Calculated properties

MgTcGaAl3 (P6322, no. 182) by DFT-r2SCAN → formation energy per atom -0.14 eV/atom
Lu5Zr2TiN8 (C2/m, no. 12) by DFT-PBEsol → formation energy per atom -1.92 eV/atom
BiZn4Sb7O16 (Pm, no. 6) by r2SCAN+rVV10 → formation energy per atom -1.51 eV/atom
Rh2Sb (Pnma, no. 62) by DFT-r2SCAN → formation energy per atom -0.36 eV/atom